First-principles data

Calculations on O vacancy near the amorphous SiO₂/amorphous InGaZnO₄ interface (model 2) (5.4 Å into the amorphous SiO2 from interface 1, total charge 0, reaction: Si-Si + H2S → Si-SH + H-Si) with RPBE (remark: one path at one site in one model; an end point may not be fully relaxed; the path dips below its start; not checked against measurements) yield an energy of the initial state with respect to the neutral site plus free H₂S of 1.03 eV. With r²SCAN+rVV10//rev-vdW-DF2, we obtain for dissociation of H from adsorbed BHOC(CF₃)(CHC(CF₃)(O)), leaving BOC(CF₃)(CHC(CF₃)(O))* with H* also adsorbed, at Ir(211) (remark: not checked against measurements) a surface reaction energy ΔE, each adsorbate in its own cell of -1.31 eV.